First-principles data

formula; symmetry; case; theory; remark; result
reaction cyclo[CCHCH2CHCHCHCHCH]* → CHCHCHCHCHCH2CHC* on Al-terminated θ-CuAl2(001); -; -; harmonic transition-state theory on rev-vdW-DF2; this method missed its lab check on barriers; "log10 of the forward rate constant in s⁻¹ (200 °C) 0.9; log10 of the forward rate constant in s⁻¹ (300 °C) 3.1; log10 of the forward rate constant in s⁻¹ (400 °C) 4.6; log10 of the backward rate constant in s⁻¹ (300 °C) -0.9"
an O vacancy near the interface of Al2O3 on GaN(0001); -; 2.9 Å into the amorphous Al2O3 from interface 2, the N face, (000-1), of GaN against Al2O3, at a site bonded to 3 Al, Fermi level at the VBM of GaN, against O2 molecules; HSE06; "one site in one model; includes a wider rearrangement of the stack; a lower structure may be missing; not checked against measurements"; formation energy (charge +2) 2.39 eV
carbon (C); #227; aluminum in an interstitial position, in the lowest-energy configuration along its migration path; PBEsol; the same calculation in r2SCAN missed its lab check; "relaxation volume (charge +1, Fermi level at the valence band top) 15.2 Å³; relaxation volume (charge +1, Fermi level at the conduction band bottom) 16.0 Å³"
alpha-quartz SiO2; P3221; Ce on Si's site; r²SCAN with HSE06 band edges; "less sure for a partly filled d or f shell; the host's gap may be too narrow; not checked against measurements"; "transition level above valence band (0/-1) 5.15 eV; transition level below conduction band (0/-1) 2.64 eV"
interstitial H near the interfaces of the Si(001)/SiO2/Hf0.5Zr0.5O2 stack; -; 6.5 Å deep in the Si from interface 1, upper Si(001) surface facing SiO2, bonds to 2 Si at charge +1 vs. 1 Si at charge -1; TASK; "one site in one model; shallow levels aren't counted; its depth differs with its charge"; "stable charge with the Fermi level at the VBM of Si 1 e; stable charge with the Fermi level at the CBM of Si -1 e"
hafnium dioxide (HfO2); -; primary knock-on oxygen atom, monoclinic baddeleyite, a < b < c, β = 99°, PKA coordinated by 4 Hf, 192-atom supercell at 0 K, recoil direction about 3° from [-100] and 43° from the direction to a bonded neighbor, impact parameter 1.2 Å to the O atom 2.2 Å ahead, single trajectory at a PKA energy of 20.6 eV; PBEsol on r²SCAN geometries; not checked against measurements; energy stored in the relaxed damage 5.07 eV
a-Si2N2O with NH2, OH and NH surface densities of 1.7, 3.4 and 3.4 nm⁻²; -; HfCl4 adsorbed, 1.18 nm² of surface per supercell; transition-state theory on rev-vdW-DF2//r²SCAN+rVV10; "not checked against measurements; includes a surface proton's move; one patch of a glass that a learned potential made; the slab has a lower form"; "Arrhenius activation energy of molecular desorption (250 °C) 1.53 eV; log10 of the rate constant of molecular desorption in s⁻¹ (150 °C) -0.5; log10 of the rate constant of molecular desorption in s⁻¹ (250 °C) 3.0; log10 of the rate constant of molecular desorption in s⁻¹ (350 °C) 5.4; log10 of the rate constant of molecular desorption in s⁻¹ (450 °C) 7.1"
Si(100)-(2×1):H with one H on each dimer atom; -; etch step (*Si)2(*SiH)SiCl + HCl(g) → (*Si)(*SiH)SiCl2 + *SiH (HCl breaking the Si-Si back bond), periodic surface cell, 1.18 nm² in area; r²SCAN+rVV10; not checked against measurements; adsorption energy before reaction (negative if bound) -0.19 eV
oxidative addition reaction Ru(C6H6) + NH3 → RuH(C6H6)(NH2) in the gas phase; -; -; transition-state theory with Eckart tunneling on r²SCAN-D4//ωB97X-D3(BJ) (ωB97X-V for some structures); "the same calculation in ωB97M-V missed its lab check on rates; needs a change of spin, so may be far slower; may be far slower at low pressure"; "log10 of the rate constant in cm³ molecule⁻¹ s⁻¹ (100 °C, triplet path, high-pressure limit) -9.5; log10 of the rate constant in cm³ molecule⁻¹ s⁻¹ (200 °C, triplet path, high-pressure limit) -9.9; log10 of the rate constant in cm³ molecule⁻¹ s⁻¹ (300 °C, triplet path, high-pressure limit) -10.2; log10 of the rate constant in cm³ molecule⁻¹ s⁻¹ (400 °C, triplet path, high-pressure limit) -10.4"
3C-carborundum; #216; helium diffusing interstitially, path: the lowest for long-range travel, charge 0; r²SCAN; not checked against measurements; "lowest principal value of the saddle's elastic dipole less the ground state's orientation average (positive if it expands the crystal) -6.2 eV; middle principal value of the saddle's elastic dipole less the ground state's orientation average (positive if it expands the crystal) 7.0 eV; highest principal value of the saddle's elastic dipole less the ground state's orientation average (positive if it expands the crystal) 7.0 eV"
6-cation-layer rutile (P42/mnm) SnO2(101) slab in vacuum; -; without adsorbed species; r²SCAN+rVV10; not checked against measurements; "spacing between cation layers 1 and 2 (counted from the surface, mean of both faces) 2.608 Å; spacing between cation layers 2 and 3 (counted from the surface, mean of both faces) 2.668 Å; spacing between cation layers 3 and 4 (counted from the surface, mean of both faces) 2.648 Å"
Re3N; #187; -; PBEsol + Boltzmann transport with electron-phonon scattering; the same calculation in r2SCAN missed its lab check; "phonon-limited resistivity at 295 K (along a) 15.6 μΩ cm; phonon-limited resistivity at 295 K (along c) 9.60 μΩ cm; phonon-limited resistivity at 295 K (from the conductivity's mean over directions) 12.9 μΩ cm; electron mean free path at 295 K, as ρλ over the phonon-limited resistivity 6.50 nm"
oxygen vacancy occupied by one hydrogen atom in low-density amorphous InGaZnO4 (ρ = 5.53 g/cm³); -; mean over the 3 sites having 3 In and 1 Ga as neighbours; HSE06; "a learned potential made the glass; not checked against measurements"; lowest single-hop barrier (charge +1, from H on metal to a hydroxyl) 1.03 eV
N in an interstitial site at the Si-terminated CoSi2(111)–Ru(0001) coincidence boundary; -; areal solute density 1/0.86 nm⁻², commensurate 7:13 surface cells, θ = 5.2°, ε(Ru) = 2%, 2%; RPBE; "the same calculation in r2SCAN missed its lab check; an idealized interface, with no sites tried inside the Ru; the conductor would break within itself first"; Rice-Wang change in the work of separation per solute atom (negative if embrittling) (solute on the CoSi2 fracture surface) -0.28 eV
calcium- and titanium-codoped wurtzite GaN, with 8.33% and 8.33% of cation sites occupied, respectively; -; zero external stress, random alloy modelled by one Ga40Ca4Ti4N48 SQS, no domain walls; HSE06; not checked against measurements; "elastic constant C11 309 GPa; elastic constant C12 131 GPa; elastic constant C13 105 GPa; elastic constant C33 305 GPa; elastic constant C44 84 GPa"
one extra Ru atom in 7% F fluorosilicate glass (SiOF); -; E_F at midgap; r²SCAN+rVV10 on r²SCAN geometries; "not checked against measurements; the glass is a bond-switching model"; most stable charge state 1 e
IrAl; Pm-3m; free-standing 0.78 nm thick (111) film, 9 atomic layers, both faces Al-terminated; RPBE on rescaled r²SCAN geometries; -; density of states at the Fermi level 0.392 states/(eV atom)
bare NiAl(110); -; "surface Ni atom (bonded to 6 Al and 4 Ni, and to Hf of the adsorbate; 0.2 Å below the adsorbate-free surface's top heavy atom) beside intact adsorbed HfCl4, coverage 1.08 per nm²"; RPBE ΔSCF on r²SCAN+rVV10 geometries; its lab check passed, but had no case like this; "core-level Ni 2p3/2 binding energy (from the Fermi level, calibrated to one measured line) 853.46 eV; core-level Ni 2p3/2 binding-energy shift (relative to the substrate's own line) 0.59 eV"
second transition state in the aqueous oxidation of the Ge-H bond of Ge(GeH3)2F-H (a cluster model of germanium) by peracetic acid; -; "3 further explicit waters, etchant at 1 mol/L, multistep oxidation; at this point: Ge-O forms, H-O forms, Ge-H breaks, Ge-O breaks and O-O breaks"; B3LYP-D4/C-PCM; -; "Ge-H distance (bond to the leaving group) 1.630 Å; magnitude of the imaginary frequency 781 cm-1; Ge-O distance (forming bond) 3.020 Å; angle between the forming bond and the bond to the leaving group 6 degrees"
*SiHOCH3 → *CH3O + *SiH on the Si-terminated (10-12) facet of NbSi2; -; -; optB88-vdW//rev-vdW-DF2; "not checked against measurements; the surface itself rearranges"; reaction energy (each species adsorbed separately) -0.40 eV
CH2NH(ads) on nitrogen-terminated ε-TaN(10-11); -; -; detailed balance with unit sticking on optB88-vdW//rev-vdW-DF2; the same calculation in rev-vdW-DF2 missed its lab check on binding energies; "log10 of the desorption rate constant in s⁻¹ (200 °C) -16.7; log10 of the desorption rate constant in s⁻¹ (300 °C) -10.7; log10 of the desorption rate constant in s⁻¹ (400 °C) -6.5"
a shorted capacitor of wurtzite Al0.67Sc0.33N (0001) on Ti-ended TiN(111) and under Ru(0001); -; 8 cation planes thick, ordered alloy with zigzag chains of the rarer cation, rock-salt TiN and hcp Ru strained to fit the film, abrupt single-domain model, polarized toward the top interface, at the interface that the polarization points away from; r²SCAN+rVV10; "not checked against measurements; the bottom electrode is strained by up to 5.6%"; "areal density of contacts from the film's N to the electrode's Ti 25.3 per nm²; shortest length of contacts from the film's N to the electrode's Ti 2.22 Å; mean length of contacts from the film's N to the electrode's Ti 2.30 Å; areal density of contacts from the film's Al to the electrode's Ti 14.5 per nm²; shortest length of contacts from the film's Al to the electrode's Ti 2.63 Å; mean length of contacts from the film's Al to the electrode's Ti 2.87 Å"
breakup of the free negative ion ScCl3(PH3)⁻ into ScCl2(PH3)⁻ and Cl fragments; -; -; ωB97M-V//ωB97X-D3(BJ); "not checked against measurements; a ground state's spin is unsure"; dissociation energy at 0 K 5.66 eV
platinum monosilicide (PtSi); #62; freestanding 0.56-nm-thick (100)-oriented thin film, 8 atomic planes, both surfaces ending in Si 0.96 Å above the adjacent Pt plane as cut; RPBE on rescaled r²SCAN geometries; -; density of states at the Fermi level 0.662 states/(eV atom)